First-principles data

Calculations on the lutetium tantalum oxide LuTaO4 [#5] with r²SCAN (remark: doubtful: it includes the strain energy of another functional's geometry) yield an energy relative to the P2/c order of 70.42 meV/atom.